Calculated properties

EuB6 (europium hexaboride) in Pm-3m / HSE06+D3 / energy of formation: -0.5 eV/atom